r2SCAN+rVV10 gives the (001) surface of NiCu8 (I4/mmm) (7.1 Å film) a workfunction of 4.71 eV.

DFT (PBEsol) gives the (11-20) surface of IrPd5 (P-6m2) (4.1 Å film) an E_surf of 2.13 J/m².

vdW-DF-cx gives HfSnS4 (Pmc21) (remark: doubtful: it includes the strain energy of another functional's geometry) an enthalpy of formation of -1.13 eV atom⁻¹.

DFT (PBEsol) predicts that the point defect Fe_Zn (next to 4 Se) in Zn3SSe2 (P31m) (1 in 18) has a net magnetic moment of the simulation cell (spin only) of 4.001 Bohr magnetons and a maximum spin magnetic moment on a single atom of 3.186 Bohr magnetons.

HISS gives the Li2O (001) surface (P42/mnm) (9.2 Å film) an IP of 6.35 eV.

hybrid DFT (HSE06) predicts that ordered GaP0.6As0.4 (Cm) has a shortest interatomic distance d_min of 2.361 Å.

rev-vdW-DF2 predicts that the point defect As_N (site 3 of 7) in Ga6Al2N7P (P3m1) (14.3% As) has a density of states within about 0.4 eV of the Fermi energy of 0.085 states/eV per atom.

hybrid DFT (HSE06) gives the Nb5Ir4Pd (110) surface (P4/mmm) (8.0 Å film) (remark: doubtful: it includes the strain energy of another functional's geometry) an E_surf of 2.79 J/m².